| Crystal | Symmetry | System | Method | Result | experiment |
|---|---|---|---|---|---|
| LaAlO3 | Imma | +1.12% shear strain between [100] and [010] | AM05 | calculated band gap E_g 3.75 eV | unstrained LaAlO3 (perovskite, R-3c): band gap 5.6 eV |
| Cd1 I1 Mg1 P1 | No. 156 | (0001) in-plane biaxial strain of -0.5% | r2SCAN+D3(BJ) | strain energy 0.532 meV atom⁻¹; average in-plane stress (tensile positive) -0.537 GPa | - |
| Ba1 K2 O4 Sn1 | No. 12 | (100) in-plane biaxial strain of +2.4% | SevenNet-l3i5+D3(BJ) (machine-learned potential) | cell volume per atom 18.0 A^3/atom | - |
| TaSSe | P63mc | - | revTPSS | electronic density of states near the Fermi level (within about 0.2 eV) 0.784 states/eV per atom | - |
| Au7In3Sn2Bi3 | P3m1 | -1% biaxial strain in the (0001) plane | GGA-PBE | electronic density of states near the Fermi level (within about 0.4 eV) 0.428 states/eV per atom; strain energy 0.651 meV atom⁻¹; average in-plane stress (tensile positive) -0.178 GPa | - |
| W2CoAl5 | P4/mmm | +0.5% uniaxial strain along [100] | PW91 | magnetic moment 0.20 μB/atom | - |
| Se3 Te1 W1 Zr1 | No. 156 | - | r2SCAN+rVV10 | cell volume per atom 24.1 A^3/atom | - |
| Pt1 S4 Ti1 | No. 10 | - | rev-vdW-DF2 | ΔE_f -0.90 eV/atom | - |